Simulation summary

Crystal, Symmetry, System, Functional, Remark, Result
AlGaLa₂S₆, No. 123, -, PBEsol, doubtful, N(E) within ~0.2 eV of E_F 0.160 states/eV per atom
V₃Ge, No. 221, in the unit cell of Nb₃Ge, PBE, -, N(E) within ~0.2 eV of E_F 1.462 states/eV per atom
NbSSe, No. 160, in the unit cell of MoSSe, LDA, -, N(E) within ~0.2 eV of E_F 0.830 states/eV per atom; ⟨v_F⟩ 2.554 10⁵ m/s
Li2PbSn, P4/mmm, -, PBE, "doubtful: the k-mesh, or the interpolation on it, may be too coarse", N(E) within ~0.2 eV of E_F 0.401 states/eV per atom; ⟨v_F⟩ 9.926 10⁵ m/s
Pt₂CoSi₆, No. 71, -, LDA, -, N(E) within ~0.2 eV of E_F 0.181 states/eV per atom
CrNbTa₂N₄, No. 156, "biaxial ε_∥ = +2.4%, (0001) plane", PBE, doubtful, N(E) within ~0.2 eV of E_F 0.501 states/eV per atom; strain energy E_s 13.61 meV/atom; ⟨σ_∥⟩ (tension positive) 6.827 GPa
CrTiCSi, No. 160, -, AM05, -, N(E) within ~0.2 eV of E_F 0.964 states/eV per atom; ⟨v_F⟩ 2.298 10⁵ m/s
Cu₂MgSiO₄, No. 164, under 6 GPa, LDA, doubtful, N(E) within ~0.2 eV of E_F 0.283 states/eV per atom
AlGaCO, No. 156, -, PBE+D3(BJ), -, N(E) within ~0.2 eV of E_F 0.078 states/eV per atom
PbLi₃, No. 225, -, WC, -, N(E) within ~0.2 eV of E_F 0.327 states/eV per atom; ⟨v_F⟩ 8.252 10⁵ m/s
CuZnO2, P-4m2, -, PBE, -, N(E) within ~0.2 eV of E_F 0.623 states/eV per atom; ⟨v_F⟩ 1.919 10⁵ m/s; spin polarization P close to the Fermi level -47.19 %; largest local magnetic moment (spin contribution) 0.519 μ_B
niobium phosphide, No. 187, "biaxial ε_∥ = +0.5%, (0001) plane", PBEsol, -, N(E) within ~0.2 eV of E_F 0.267 states/eV per atom; ⟨v_F⟩ 3.175 10⁵ m/s; strain energy E_s 0.702 meV/atom; ⟨σ_∥⟩ (tension positive) 1.425 GPa